DFT results

| Formula | Case | Method | Remark | Decimal log of the ratio of uptake rates on TiN(100) and on SiO2 at 150 °C |
|---|---|---|---|---|
| bare TiN(100) surface versus an amorphous SiO2 surface with 4.1 OH per nm² | initial uptake of (2,4-dimethylpentadienyl)(ethylcyclopentadienyl)ruthenium after the inhibitor acetic acid (100 Pa; a layer with a one-molecule gap in each cell wherever it stays), P_prec = 10 Pa | transition-state theory on rev-vdW-DF2//r²SCAN+rVV10 (no better than guessing on published processes) | this method missed its lab check on sticking probabilities; first steps on ideal surfaces, not a film's selectivity; one patch of a glass that a learned potential made; the slab has a lower form; this approach missed its lab check on selectivity; uptake on SiO2 may be too low; uptake on TiN(100) is rough | -19.6 |